Computed values

* Zn2SnSiN4 (Pmn21): HSE06 mean atomic volume 11.7 Å³ per atom